Computed values

[PBE+D3(BJ)] BiScSe2Te (No. 160), two-dimensional crystal, 2-layer (remark: doubtful): valence band maximum below the vacuum level = 5.7 eV
[PBEsol] IrNi2Cu (110) surface (No. 47), film thickness 4.2 Å: work function φ = 5.2 eV
[rSCAN] Ni4GeSi3 (R3), Pd substituting for Ni (next to 1 Ge, 6 Ni and 6 Si), 6.25% Pd: density of states N(E) averaged over approximately EF ± 0.4 eV = 0.363 states/eV per atom
[HSE06@PBE] CdZn2S2Se (100) surface (No. 119), film thickness 5.9 Å: calculated VBM–CBM gap = 2.8 eV
[HSE06@PBE] Al4TeSe2S (P3m1), neutral S vacancy, 32-atom cell: calculated width of the largest electronic gap close to EF = 0.914 eV, calculated HOMO-LUMO energy gap ΔEHL = 0.914 eV
[r2SCAN] Al2SbAs (No. 115): bulk modulus = 65 GPa
[PBE] CV2 (P-3m1), (10-10) surface, 7.5 Å film: density of states N(E) averaged over approximately EF ± 0.2 eV = 1.011 states/eV per atom
[PBE+rVV10L] CdGeN2 (No. 156), point defect C_N (next to 1 Ge), 12.5% C doping: density of states N(E) averaged over approximately EF ± 0.4 eV = 0.197 states/eV per atom
[SevenNet-0 (machine-learned potential)] IrPtSi2 (001) surface (No. 11), film thickness 18.1 Å: surface energy = 0.9 J m⁻²
[PBE+D3(BJ)] MoReS4 (No. 6): bulk modulus = 56 GPa
[MACE-MPA-0 (machine-learned potential)] RbC8 (No. 191): polycrystalline shear modulus in the Voigt-Reuss-Hill approximation = 62.00 GPa, Young's modulus (Voigt–Reuss–Hill average) = 152.5 GPa, elastic stiffness constant C11 = 524.9 GPa, elastic stiffness constant C12 = 85.08 GPa, elastic stiffness constant C13 = -6.86 GPa, elastic stiffness constant C33 = 60.58 GPa
[PBEsol] Al4HfZrC5 (No. 160): density of states N(E) averaged over approximately EF ± 0.4 eV = 0.158 states/eV per atom